First-principles data

| formula | space group | system | functional | result |
|---|---|---|---|---|
| boron monoselenide | - | isolated sheet | HSE06 | valence band maximum below the vacuum level 6.2 eV |
| Al₂CoNi₂ | - | slab model of the (001) surface, about 7 Å thick (on the ordered crystal's own axes) | r²SCAN | density of electronic states g(E) within roughly 0.2 eV on either side of the Fermi level 0.672 states/eV per atom |
| monoclinic NiRh₃Ta₂ | C2 | - | GGA-PBEsol | volume per atom 14 Å³/atom |
| LaH2Cl | - | neutral La vacancy in a sheet, 72-atom cell | WC | cell spin magnetic moment 1 μB; maximum local spin moment 0.179 μB |
| orthorhombic GeO₈TiZr₂ | C222 | neutral interstitial Ti, 48-atom cell | r²SCAN | largest displacement magnitude among host-lattice atoms 0.812 angstrom |
| CrPt6In | P4/mmm | Nb substituting for Cr, 1 in 4 | r²SCAN | substitution energy E_sub -2.3 eV |
| In4NP2As | P1 | Pb substituting for In (site 3 of 4), 1 in 16 | GGA-PBEsol | substitution energy E_sub 0.8 eV |
| triclinic K₃Pd₄Rb₅S₄Se₄ | P1 | - | GGA-PBEsol | excess enthalpy over a mechanical mixture of Cm Rb₂PdSSe and Cm K₂PdSSe 2.557 meV/atom |
| MgHf12Al3 | P4/mmm | - | rev-vdW-DF2 | density of electronic states g(E) within roughly 0.4 eV on either side of the Fermi level 0.817 states/eV per atom |
| CaPtP | P-6m2 | Ag substituting for Pt, 12.5% Ag | HSE06 | density of electronic states g(E) within roughly 0.4 eV on either side of the Fermi level 0.296 states/eV per atom |
| triclinic As₂Ga₇N₃Sb₂ | P1 | - | HSE06 | excess enthalpy over a mechanical mixture of R3 Ga₇N₃As₄ and R3 Ga₇N₃Sb₄ 19.00 meV/atom |
| HfZrMn2Rh2Ge2 | P-4m2 | - | HSE06 | mass density 10.46 g/cm^3; mean NN distance 2.658 angstrom; mean separation ⟨d⟩ between zirconium and its 8 closest neighbors 2.664 angstrom; mean separation ⟨d⟩ between hafnium and its 8 closest neighbors 2.657 angstrom |